Crystal  Symmetry  Case  Method  Density of states within about 0.4 eV of the Fermi level [states/eV per atom]
trigonal Nb3Ti3Ge2Si  #157  neutral antisite Nb on the Ti sublattice, cell size N_atoms = 27  PBEsol  0.811
AgSn2Sb3  Cc  In substituting for Sn (site 2 of 2), 1 in 12  HSE06  0.173